DFT results

At the PBE+D3(BJ) level, Al2InGaAs2Sb2 (space group Pmm2, orthorhombic) (remark: doubtful: it includes the strain energy of another functional's geometry) shows an In3GaAs2Sb2–Al3GaAs2Sb2 mixing energy (Pmm2 endmembers as reference) of 5.009 meV/atom.